{"formula": "Ge at the bcc Mo Σ13 (431)[-111] symmetric tilt boundary", "case": "one impurity atom per 1.01 nm²", "xc": "RPBE", "remark": "the same calculation in r2SCAN missed its lab check", "ΔE_seg for the most stable segregation site, bulk Mo substitutional reference (negative = attractive) [eV]": -0.63}